compound  symmetry  case  functional  result  experiment
trigonal PtSn$_3$Se$_8$  P$\bar{3}$m1, no. 164  arsenic-on-selenium substitution (As$_{Se}$) (site 3 of 4), dopant: As, 4.17%  r²SCAN+rVV10  lattice constant a 3.813 Å; lattice constant c 23.43 Å; mean distance from the doped site to its 3 nearest neighbours 2.695 Å; change in volume per atom -2.025 %  -
trigonal Pb$_3$SeTe$_2$  P$\bar{3}$m1, no. 164  -  DFT-PBEsol  lattice constant a 4.476 Å; lattice constant c 10.95 Å; density 8.353 g/cm³; mean distance to the nearest neighbour 3.141 Å; shortest distance between two atoms 3.074 Å  -
trigonal ordered InSe$_{0.75}$S$_{0.25}$  P3m1, no. 156  arsenic-on-selenium substitution (As$_{Se}$) (site 1 of 3), sublattice concentration 1/12  PBE+D3(BJ)  lattice constant a 4.024 Å; lattice constant c 16.15 Å; mean distance from the doped site to its 3 nearest neighbours 2.599 Å; change in volume per atom -0.709 %  -
hexagonal Ti$_2$Zr$_3$Si$_3$  P6$_3$/mcm, no. 193  tungsten-on-zirconium substitution (W$_{Zr}$), sublattice concentration 1/12  DFT-PBE  lattice constant a 7.784 Å; lattice constant c 5.302 Å; mean distance from the doped site to its 15 nearest neighbours 3.073 Å; change in volume per atom -1.634 %  -
PtS2  P-3m1  -  PBE+D3(BJ)  lattice constant a 3.579 Å; lattice constant c 4.675 Å; density 8.301 g/cm³; mean distance to the nearest neighbour 2.392 Å; mean spacing of the layers 4.675 Å  a = 3.537 Å (CdI2 type), density 7.85 g/cm³ (300 K)
Ag2CuSn  Pmm2  Au substituting for Ag (site 1 of 3), 6.25% Au  DFT-PBE  lattice constant a 4.697 Å; lattice constant b 6.020 Å; lattice constant c 5.071 Å; mean distance from the doped site to its 12 nearest neighbours 2.938 Å; change in volume per atom 0.044 %  -
trigonal WTaS$_3$Se  P3m1, no. 156  chlorine-on-sulfur substitution (Cl$_{S}$) (site 2 of 3), sublattice concentration 1/12  r²SCAN+D3(BJ)  lattice constant a 3.276 Å; lattice constant c 12.24 Å; mean distance from the doped site to its 3 nearest neighbours 2.494 Å; change in volume per atom -1.700 %  -
4H-tin(IV) sulfide  -  -  PBE+D3(BJ)  lattice constant a 3.668 Å; lattice constant c 11.65 Å; density 4.472 g/cm³; mean distance to the nearest neighbour 2.583 Å; mean spacing of the layers 5.825 Å  a = 3.645 Å (4H); SnS2 (P-3m1): density 4.5 g/cm³ (288 to 298 K)
trigonal ordered Sn$_{0.25}$Si$_{0.25}$Ge$_{0.5}$  P3m1, no. 156  antimony-on-tin substitution (Sb$_{Sn}$), dopant: Sb, 25%  DFT-PBE  lattice constant a 4.172 Å; lattice constant c 6.881 Å; mean distance from the doped site to its 4 nearest neighbours 2.665 Å; change in volume per atom 0.485 %  -
tetragonal InSc$_2$YN$_4$  I$\bar{4}$m2, no. 119  silicon-on-indium substitution (Si$_{In}$), sublattice concentration 1/4  DFT-PBE  lattice constant a 4.659 Å; lattice constant c 9.364 Å; mean distance from the doped site to its 6 nearest neighbours 2.217 Å; change in volume per atom -0.582 %  -
trigonal ordered In$_{0.75}$Ga$_{0.25}$Se$_{0.5}$S$_{0.5}$  P3m1, no. 156  arsenic-on-selenium substitution (As$_{Se}$) (site 1 of 2), sublattice concentration 1/8  PBE+D3(BJ)  lattice constant a 3.884 Å; lattice constant c 16.18 Å; mean distance from the doped site to its 3 nearest neighbours 2.616 Å; change in volume per atom -0.728 %  -
SnGeO4  P-421m  In substituting for Sn, 1 in 4  DFT (r2SCAN)  lattice constant a 4.609 Å; lattice constant c 6.130 Å; mean distance from the doped site to its 6 nearest neighbours 2.119 Å; change in volume per atom 1.364 %  -
Hf3VN4  Cmmm  -  DFT-PBEsol  lattice constant a 6.215 Å; lattice constant b 8.839 Å; lattice constant c 3.148 Å; density 12.34 g/cm³; mean distance to the nearest neighbour 2.200 Å; mean distance from Hf to its 6 nearest neighbours 2.218 Å  -
B2 RuAl  Pm$\bar{3}$m, no. 221  scandium-on-aluminum substitution (Sc$_{Al}$), dopant: Sc, 12.5%  DFT-PBEsol  lattice constant a 3.003 Å; mean distance from the doped site to its 8 nearest neighbours 2.658 Å; change in volume per atom 2.735 %  -
rhombohedral WHfLi$_2$O$_6$  R3, no. 146  lead-on-lithium substitution (Pb$_{Li}$) (3-fold site), sublattice concentration 1/8  DFT-PBE  lattice constant a 5.359 Å; lattice constant c 13.90 Å; mean distance from the doped site to its 3 nearest neighbours 2.367 Å; change in volume per atom 5.595 %  -
orthorhombic ReWB  Fmmm, no. 69  -  DFT-PBE  lattice constant a 4.710 Å; lattice constant b 7.805 Å; lattice constant c 7.848 Å; density 17.54 g/cm³; mean distance to the nearest neighbour 2.365 Å; shortest distance between two atoms 2.355 Å  -
monoclinic Ti$_3$NbO$_8$  P2/m, no. 10  -  DFT-PBEsol  lattice constant a 4.657 Å; lattice constant b 2.954 Å; lattice constant c 9.322 Å  -
trigonal ordered AlAs$_{0.5}$Sb$_{0.5}$  P3m1, no. 156  -  DFT (r2SCAN)  lattice constant a 4.179 Å; lattice constant c 20.70 Å  -
tetragonal hafnium silicon telluride (HfSiTe)  P4/nmm, no. 129  -  r²SCAN+D3(BJ)  lattice constant a 3.636 Å; lattice constant c 9.929 Å  a = 3.67, c = 9.73 Å
orthorhombic GaAu  Pnma, no. 62  platinum-on-gold substitution (Pt$_{Au}$), dopant: Pt, 6.25%  DFT-PBE  lattice constant a 6.264 Å; lattice constant b 3.613 Å; lattice constant c 6.478 Å; mean distance from the doped site to its 10 nearest neighbours 2.831 Å; change in volume per atom -1.101 %  -
otavite (cadmium(II) carbonate)  R$\bar{3}$c, no. 167  boron-on-carbon substitution (B$_{C}$), dopant: B, 12.5%  DFT (r2SCAN)  lattice constant a 4.962 Å; lattice constant c 16.33 Å; mean distance from the doped site to its 3 nearest neighbours 1.364 Å; change in volume per atom 0.201 %  -
trigonal silicon ditelluride (SiTe$_2$)  P$\bar{3}$m1, no. 164  -  PBE+D3(BJ)  lattice constant a 3.747 Å; lattice constant c 6.489 Å; density 5.963 g/cm³; mean distance to the nearest neighbour 2.714 Å; mean spacing of the layers 6.489 Å  SiTe2 (phase not stated): density 4.39 g/cm³
platinum(IV) selenide (PtSe$_2$)  -  2D form  DFT-PBEsol  lattice constant a 3.701 Å; mean distance to the nearest neighbour 2.499 Å; height between the outermost atoms 2.592 Å; mean distance from Se to its 3 nearest neighbours 2.499 Å  -
IrCoCuAl3  P4mm  Ga substituting for Al (next to 4 Cu and 4 Ir), 1 in 12  DFT (r2SCAN)  lattice constant a 2.924 Å; lattice constant c 8.859 Å; mean distance from the doped site to its 8 nearest neighbours 2.590 Å; change in volume per atom 0.187 %  -
tetragonal Rh$_2$CuSe$_4$  I4$_1$/amd, no. 141  arsenic-on-selenium substitution (As$_{Se}$), sublattice concentration 1/16  DFT (r2SCAN)  lattice constant a 7.275 Å; lattice constant c 10.27 Å; mean distance from the doped site to its 4 nearest neighbours 2.406 Å; change in volume per atom -0.622 %  -
orthorhombic NiPd  Pmmn, no. 59  -  DFT-PBE  lattice constant a 2.700 Å; lattice constant b 3.641 Å; lattice constant c 5.406 Å; density 10.32 g/cm³; mean distance to the nearest neighbour 2.549 Å; shortest distance between two atoms 2.549 Å  -
InGaAsBi  Pmm2  Sn substituting for In, 25% Sn  DFT-PBE  lattice constant a 4.446 Å; lattice constant b 4.494 Å; lattice constant c 6.389 Å; mean distance from the doped site to its 4 nearest neighbours 2.856 Å; change in volume per atom 1.416 %  -
rhombohedral BiRh$_2$Zr$_2$Sb  R3m, no. 160  lead-on-bismuth substitution (Pb$_{Bi}$), sublattice concentration 1/4  DFT-PBE  lattice constant a 4.503 Å; lattice constant c 22.25 Å; mean distance from the doped site to its 4 nearest neighbours 2.806 Å; change in volume per atom 0.082 %  -
rhombohedral scandium(III) oxide (Sc$_2$O$_3$)  R$\bar{3}$c, no. 167  yttrium-on-scandium substitution (Y$_{Sc}$), sublattice concentration 1/16  DFT-PBEsol  lattice constant a 5.350 Å; lattice constant c 14.20 Å; mean distance from the doped site to its 6 nearest neighbours 2.240 Å; change in volume per atom 1.331 %  -
Sc3AlN4  I4/mmm  -  DFT-PBE  lattice constant a 4.448 Å; lattice constant c 8.766 Å  -
trigonal ordered W$_{0.5}$Mo$_{0.5}$S$_{1.75}$Se$_{0.25}$  P3m1, no. 156  vanadium-on-molybdenum substitution (next to 3 S and 3 Se), dopant: V, 16.7%  PBE+D3(BJ)  lattice constant a 3.167 Å; lattice constant c 24.20 Å; mean distance from the doped site to its 6 nearest neighbours 2.403 Å; change in volume per atom -0.597 %  -
Si3Ge2C3  Fmm2  -  DFT-PBEsol  lattice constant a 6.675 Å; lattice constant b 6.758 Å; lattice constant c 9.385 Å; density 4.166 g/cm³; mean distance to the nearest neighbour 1.988 Å; shortest distance between two atoms 1.906 Å  -